DFT results

Q: What does r2SCAN give for Sc₄B (R3̄m, rhombohedral)?
A: The volume is 20.2 Å³ per atom.

Task: estimate the r²SCAN+U+rVV10 result for FeTaO₄ (iron(III) tantalate) (P1̄, triclinic).
Answer: volume 10.4 Å³ per atom

Q: What does r²SCAN+rVV10 give for Ni₃GeS₅ (P1̄, triclinic)?
A: The volume is 16.2 Å³ per atom.

Task: estimate the r2SCAN result for Sr₃GaO₂ (Pmmn, orthorhombic).
Answer: volume 21.5 Å³ per atom